DFT results

Calculations on Mn2SnSiO6 [Pnma] with r²SCAN+U+rVV10 yield a crystal density of 4.94 g cm⁻³ and an energy above the convex hull of competing phases of 94 meV per atom. With r²SCAN+U, we obtain for CuO4S [C2/c, #15] a net magnetization of 0.00 μB/atom. Calculations on MnO4Pt [I41md, #109] with r2SCAN yield a crystal density of 8.66 g cm⁻³, an energy above the convex hull of competing phases of 20 meV per atom and a cohesive energy of 4.68 eV/atom. With r²SCAN+U, we obtain for Lu2NiO4 [Cccm, #66] a crystal density of 8.59 g cm⁻³ and an energy above the convex hull of competing phases of 332 meV per atom. With r²SCAN+U, we obtain for B2CaCu2O6 [I-42m, #121] a largest atom-resolved magnetic moment of 0.69 Bohr magnetons, a saturation magnetisation μ_0M_s of 0.00 T and an energy advantage of parallel spin alignment over the best alternative arrangement of -10 meV per magnetic atom. Calculations on Cs2Fe2O9PV [C2/m, #12] with r²SCAN+U yield a K0 of 32 GPa. With r2SCAN, we obtain for CoCrGaMnN4 [P3m1, #156] a calculated band gap Eg of 0.11 eV. Calculations on Br6GeHgMo [C2/m, #12] with r²SCAN+rVV10 yield a V/N of 29.0 Å³ per atom. Calculations on Ca2CrOsO6 [P21/c] with r²SCAN+U yield an E_form of -2.48 eV/atom. Calculations on IrRuSe4 [Pnma, #62] with r²SCAN+rVV10 yield a crystal density of 8.92 g cm⁻³, an energy above the convex hull of competing phases of 11 meV per atom and a cohesive energy of 4.65 eV/atom. With r2SCAN, we obtain for Sc2GaB2 [Cmmm] an E_form of -0.73 eV/atom. With r²SCAN+U+rVV10, we obtain for MnFeO2(OH) [P-3m1] a net magnetization of 0.00 μB/atom.